DFT results

Compound & Case & Functional & Remark & Result \\
\hline
4H-SiC(0001), with one H on each top Si atom & tetrakis(dimethylamido)hafnium adsorbed, 0.98 nm² cell & r2SCAN+rVV10 & on the hexagonally stacked one of this polytype's two terraces & shortest H–H distance between the molecule and the surface 2.32 Å; Bader net charge of the adsorbate -0.01 e \\
a-Si3N4 surface bearing 4.3 NH2 groups and 4.3 NH groups per nm² & tetrakis(dimethylamido)molybdenum adsorbed, 1.16 nm² supercell & r2SCAN+rVV10 & one patch of a glass that a learned potential made; the reference surface relaxed to a lower form; the slab has a lower form & shortest H–H distance between the molecule and the surface 2.00 Å; Bader net charge of the adsorbate -0.01 e \\
clean Mo(110) surface & H2 adsorbed on a full inhibitor layer of diethyl sulfide (bound by Et2S → C2H5S* + C2H5*; 2.6 per nm²), 1.54 nm² supercell & r2SCAN+rVV10 & the reference surface relaxed to a lower form & shortest H–H distance between the molecule and the surface 2.63 Å; Bader net charge of the adsorbate 0.00 e \\
AlN(0001) with a mixed 3:1 NH2:NH3 termination, one group on every top Al atom & acetylacetone (enol) adsorbed, 1.00 nm² supercell & r2SCAN+rVV10 & the polar slab has an unscreened field & shortest H–H distance between the molecule and the surface 2.29 Å; Bader net charge of the adsorbate -0.01 e \\
hydroxylated m-ZrO2(-111) with 4.5 bridging OH/nm² & H2 adsorbed on a full inhibitor layer of (dimethylamino)trimethylsilane (bound by SiMe3(NMe2) + H* → SiC3H9* + C2H7N; 3.0 per nm²), 1.33 nm² supercell & r2SCAN+rVV10 & - & shortest H–H distance between the molecule and the surface 2.75 Å; Bader net charge of the adsorbate 0.00 e \\
amorphous SiO2 with 4.1 OH per nm², carrying the product of O-H* + Mo(cht)(CO)3 → O-Mo(CO)3(cht·H)* & H2 adsorbed, 1.45 nm² supercell & r2SCAN+rVV10 & one patch of a glass that a learned potential made; the slab has a lower form & shortest H–H distance between the molecule and the surface 2.17 Å; Bader net charge of the adsorbate 0.01 e \\
OH-terminated a-Al2O3 (7.2 groups/nm²) following O–H* + Mo[N(CH3)2]4(g) → O–Mo[N(CH3)2]3* + HN(CH3)2(g) & H2 adsorbed, 1.11 nm² supercell & r2SCAN+rVV10 & its electronic state is in doubt; one patch of a glass that a learned potential made; the precursor's own reaction is doubtful; the slab has a lower form & shortest H–H distance between the molecule and the surface 2.01 Å; Bader net charge of the adsorbate 0.00 e \\
Cu2O(100) with 5.6 bridging OH/nm² (model of native copper oxide) & H2 adsorbed on a full inhibitor layer of acetylacetone (enol) (bound by Hacac + OH* → C5H7O2* + H2O; 2.8 per nm²), 1.43 nm² supercell & r2SCAN+rVV10 & - & shortest H–H distance between the molecule and the surface 2.59 Å; Bader net charge of the adsorbate 0.00 e \\
clean W(110) surface & H2 adsorbed on a full inhibitor layer of acetic acid (bound by AcOH → C2H3O2* + ½ H2; 7.4 per nm²), 1.48 nm² supercell & r2SCAN+rVV10 & - & shortest H–H distance between the molecule and the surface 2.70 Å; Bader net charge of the adsorbate 0.00 e \\
Si(100)-2×1:H, with a single H on every dimer atom & bis(ethylbenzene)molybdenum adsorbed, 1.18 nm² supercell & r2SCAN+rVV10 & an electron probably moves on adsorption; crowded by its periodic images & shortest H–H distance between the molecule and the surface 2.24 Å \\
amorphous Ta2O5 surface of 4.7 OH/nm² carrying the O-MoF5* product of the MoF6 step O-H* + MoF6 → O-MoF5* + HF & H2 adsorbed, 1.27 nm² supercell & r2SCAN+rVV10 & one patch of a glass that a learned potential made; the precursor's own reaction is doubtful; the slab has a lower form & shortest H–H distance between the molecule and the surface 2.01 Å; Bader net charge of the adsorbate 0.01 e \\
θ-TaN(0001), with a full layer of NH in the places of the next N & H2 adsorbed, 0.89 nm² supercell & r2SCAN+rVV10 & - & shortest H–H distance between the molecule and the surface 2.27 Å; Bader net charge of the adsorbate 0.00 e \\